atomic hydrogen adsorbed on the Al-terminated (110) surface of Al3Ti with 3.6 preadsorbed N(CH3)2 per nm², A = 1.4 nm² | rev-vdW-DF2 | nearest-neighbour H_ads–Al_surf distance 1.77 Å | nearest-neighbour H_ads–Ti_surf distance 1.86 Å